Simulation summary

compound  method  remark  0 K thermochemical limit for the reaction [eV]
dissociative ionization of gaseous MnH(CO)$_3$ by electron impact to give MnH(CO)$_2$ + CO⁺ + 2 e⁻  ωB97M-V//ωB97X-D3(BJ)  not checked against measurements; a ground state's spin is unsure  14.96